bare β-Si3N4(0001), F atom (bonded to Si; the lower in binding energy of 2 such) of intact adsorbed SiF4, coverage 0.67 per nm² by HSE06 ΔSCF on r²SCAN+rVV10 geometries (remark: not checked against measurements; the surface is metastable, as it has a lower form; partly dissociated, with a bond stretched by over 18%; at best metastable, as a reacted form is lower) → core-level F 1s binding-energy shift (relative to F bonded to Si in gaseous SiF4) -1.60 eV
bixbyite yttrium oxide, F(O)-Hf(Y) associate, charge -1, spin 1/2, on the Y site with 6 O at a mean 2.28 Å, about C1 symmetry, nucleus: Y with 6 O at 2.23 to 2.36 Å, 3.76 Å from the atom with the most spin by DD-PBE0 on HSE06 geometries → net spin on the atom (in its Voronoi cell) 0.117 electrons
HfZrO4 in Pc, Sr on Hf's site next to a vacancy of O, polar orthorhombic phase, Hf and Zr in alternate (001) planes, charge -1, spin 1/2, on the O site with 2 Hf and 1 Zr at a mean 2.11 Å, about C1 symmetry, nucleus: Zr with 6 O at 2.03 to 2.24 Å, with the most spin by PBEsol on HSE06 geometries (remark: the isotropic part is numerically unsure by about 3 MHz; the isotropic part lacks core polarization) → isotropic ⁹¹Zr hyperfine coupling a -102 MHz
wurtzite AlN in P63mc, Ca on Al's site next to Ga on Al's site, charge +1, spin 1, about C1 symmetry, nucleus: N with 3 Al at 1.91 to 1.94 Å and 1 Ca at 2.23 Å, 3.75 Å from the atom with the most spin by r²SCAN on HSE06 geometries (remark: in a test radical the isotropic part was over 25% off the all-electron value) → isotropic ¹⁴N hyperfine coupling a 20.6 MHz, axial ¹⁴N hyperfine coupling b (A∥ = a + 2b) 16.7 MHz